Computed values

* gaseous Mo(iPrCp)2H, name: hydridobis(isopropylcyclopentadienyl)molybdenum: ωB97X-D3(BJ) highest Hirshfeld spin population on one isopropylcyclopentadienyl ligand 0.09, Hirshfeld spin population on the lone H on the central Mo 0.00